DFT results

According to r²SCAN+rVV10, SrSnF$_{4}$ [P4/nmm, No. 129] has a layer electron affinity of 1.53 eV, a layer thickness between outermost nuclei of 7.66 Å, a layer strain when freed of 0.0 %, a layer spacing in the crystal of 10.27 Å and a shortest contact between layers of 3.95 Å. According to r²SCAN+rVV10, Zn(NO$_{3}$)$_{2}$·2H$_{2}$O [P2$_{1}$/c, No. 14] has a layer electron affinity of 3.69 eV, a layer thickness between outermost nuclei of 4.93 Å, a layer spacing in the crystal of 5.57 Å and a shortest contact between layers of 1.85 Å. According to r²SCAN+U+rVV10, TiCl$_{3}$ [C2/m, No. 12] has a layer electron affinity of 4.85 eV, a layer thickness between outermost nuclei of 2.83 Å, a layer spacing in the crystal of 5.87 Å and a shortest contact between layers of 3.58 Å. According to r²SCAN+rVV10, Pd(IO$_{3}$)$_{2}$ [Pbca, No. 61] has a layer electron affinity of 4.48 eV, a layer thickness between outermost nuclei of 6.09 Å, a layer spacing in the crystal of 7.44 Å and a shortest contact between layers of 2.71 Å. According to r²SCAN+rVV10, ZrSeS [Pmn2$_{1}$, No. 31] has a layer electron affinity of 5.31 eV, a layer thickness between outermost nuclei of 3.22 Å, a layer strain when freed of 0.0 %, a layer spacing in the crystal of 6.16 Å and a shortest contact between layers of 3.69 Å. At the r²SCAN+rVV10 level, C$_{10}$H$_{8}$Hg$_{2}$N$_{6}$S$_{4}$ [C2/c, No. 15] shows a layer electron affinity of 3.10 eV, a layer thickness between outermost nuclei of 6.58 Å, a layer spacing in the crystal of 6.84 Å and a shortest contact between layers of 2.29 Å. According to r²SCAN+rVV10, GeO [Imm2] has a layer electron affinity of 2.92 eV, a layer thickness between outermost nuclei of 2.31 Å, a layer spacing in the crystal of 6.49 Å and a shortest contact between layers of 4.17 Å. According to r²SCAN+rVV10, KSnBr$_{2}$F [P2$_{1}$/m, No. 11] has a layer electron affinity of 2.53 eV, a layer thickness between outermost nuclei of 5.97 Å, a layer spacing in the crystal of 8.11 Å and a shortest contact between layers of 3.68 Å. According to r²SCAN+rVV10, UBr2Cl2 [C2/m] has a layer electron affinity of 5.55 eV, a layer net moment of 2 μB per formula unit, a layer thickness between outermost nuclei of 5.17 Å, a layer spacing in the crystal of 6.99 Å and a shortest contact between layers of 3.70 Å. At the r²SCAN+rVV10 level, YTeI [Pmmn, No. 59] shows a layer electron affinity of 4.05 eV, a layer thickness between outermost nuclei of 6.63 Å, a layer spacing in the crystal of 8.65 Å and a shortest contact between layers of 4.27 Å. According to r²SCAN+rVV10, Pb$_{3}$(BO$_{3}$)$_{2}$ [C2/m, No. 12] has a layer electron affinity of 1.98 eV, a layer thickness between outermost nuclei of 6.85 Å, a layer spacing in the crystal of 9.59 Å and a shortest contact between layers of 2.93 Å. At the r²SCAN+rVV10 level, GeI$_{2}$ [P6$_{3}$mc, No. 186] shows a layer electron affinity of 3.59 eV, a layer thickness between outermost nuclei of 3.50 Å, a layer strain when freed of 0.0 %, a layer spacing in the crystal of 6.92 Å and a shortest contact between layers of 4.20 Å. At the r²SCAN+rVV10 level, Pb$_{3}$SnBr$_{8}$ [R$\bar{3}$m, No. 166] shows a layer electron affinity of 4.08 eV, a layer thickness between outermost nuclei of 3.40 Å, a layer strain when freed of -0.9 %, a layer spacing in the crystal of 6.23 Å and a shortest contact between layers of 3.86 Å. According to r²SCAN+rVV10, CdI$_{2}$ [P3m1, No. 156] has a layer electron affinity of 3.73 eV, a layer thickness between outermost nuclei of 3.44 Å, a layer strain when freed of 0.0 %, a layer spacing in the crystal of 6.89 Å and a shortest contact between layers of 4.24 Å. At the r²SCAN+rVV10 level, GdSI [Pmmn] shows a layer electron affinity of 4.10 eV, a layer thickness between outermost nuclei of 6.77 Å, a layer spacing in the crystal of 9.20 Å and a shortest contact between layers of 4.22 Å. At the r²SCAN+rVV10 level, ZrGeTe$_{3}$Se [Cmc2$_{1}$, No. 36] shows a layer electron affinity of 3.91 eV, a layer thickness between outermost nuclei of 7.64 Å, a layer spacing in the crystal of 8.41 Å and a shortest contact between layers of 3.68 Å. At the r²SCAN+rVV10 level, PbC$_{12}$N$_{4}$H$_{10}$Br$_{2}$ [P$\bar{1}$, No. 2] shows a layer electron affinity of 4.32 eV, a layer thickness between outermost nuclei of 4.52 Å, a layer spacing in the crystal of 5.75 Å and a shortest contact between layers of 2.62 Å. According to r²SCAN+rVV10, CdTeAt [C2/m, No. 12] has a layer electron affinity of 3.60 eV, a layer thickness between outermost nuclei of 4.28 Å, a layer spacing in the crystal of 6.50 Å and a shortest contact between layers of 3.65 Å. At the r²SCAN+rVV10 level, ZrSe$_{2}$ [P$\bar{6}$m2, No. 187] (layer: kind 1 of 3) shows a layer electron affinity of 5.58 eV, a layer thickness between outermost nuclei of 3.35 Å, a layer strain when freed of -1.2 %, a layer spacing in the crystal of 6.42 Å and a shortest contact between layers of 3.79 Å. At the r²SCAN+rVV10 level, BaCaSbI [R$\bar{3}$m, No. 166] shows a layer electron affinity of 3.60 eV, a layer thickness between outermost nuclei of 11.89 Å, a layer strain when freed of -1.2 %, a layer spacing in the crystal of 14.41 Å and a shortest contact between layers of 4.13 Å. At the r²SCAN+rVV10 level, AgAuBr$_{2}$ [C2/m, No. 12] shows a layer electron affinity of 4.00 eV, a layer thickness between outermost nuclei of 3.98 Å, a layer spacing in the crystal of 6.22 Å and a shortest contact between layers of 3.65 Å. According to r²SCAN+rVV10, ZrSe$_{3}$ [Cmcm, No. 63] has a layer electron affinity of 4.79 eV, a layer thickness between outermost nuclei of 6.21 Å, a layer spacing in the crystal of 9.57 Å and a shortest contact between layers of 3.85 Å. At the r²SCAN+rVV10 level, C$_{7}$H$_{8}$MnN$_{4}$O$_{3}$ [P$\bar{1}$, No. 2] shows a layer electron affinity of 2.12 eV, a layer net moment of 0.00 μB per formula unit, a layer thickness between outermost nuclei of 5.53 Å, a layer spacing in the crystal of 6.08 Å and a shortest contact between layers of 1.87 Å. At the r²SCAN+rVV10 level, HgPuO2(TeO3)2 [C2/m] shows a layer electron affinity of 3.91 eV, a layer thickness between outermost nuclei of 4.76 Å, a layer spacing in the crystal of 5.84 Å and a shortest contact between layers of 2.95 Å.